formula  space group  system  method  result
AlAsS2  P2/c  -  HSE06  average DOS within approximately ±0.2 eV of the Fermi level 0.117 states/eV per atom
tetragonal CaYSe2  P4/mmm, tetragonal  -  HSE06  average DOS within approximately ±0.2 eV of the Fermi level 0.232 states/eV per atom; average vF 10.07 10⁵ m/s
rhombohedral Sc2AlCo3  R-3m, rhombohedral  constrained to the Sc2FeCo3 lattice  TM  average DOS within approximately ±0.2 eV of the Fermi level 1.311 states/eV per atom
Fe7Al  Fm-3m  on the lattice of Ni7Al  revTPSS  average DOS within approximately ±0.2 eV of the Fermi level 1.173 states/eV per atom; spin polarization near the Fermi level 0.16 %; largest local magnetic moment (spin contribution) 2.157 μ_B